First-principles data

amorphous In-Zn-O with In:Zn = 1:3, Zn atom (bonded to 4 O at 1.97 to 2.02 Å), undefected host, quenched structure no. 7 by LAK on r²SCAN geometries (remark: such values missed their lab check; a learned potential made the glass; the sign means little, as η is near 1) → quadrupole coupling C_Q of ⁶⁷Zn 12.1 MHz
amorphous Ga-Zn-O with Ga:Zn = 1:2, Zn atom (bonded to 4 O; 2.86 Å from the defect) at an O vacancy (charge +2; the missing O was bonded to 1 Ga and 3 Zn; nearest metals Zn at 2.1 Å, Ga at 2.3 Å, Zn at 2.5 Å, Zn at 2.7 Å and Zn at 2.9 Å) by r²SCAN (remark: such values missed their lab check; a learned potential made the glass; includes a lasting rearrangement of the glass) → quadrupole coupling C_Q of ⁶⁷Zn -20.1 MHz, field-gradient asymmetry η 0.54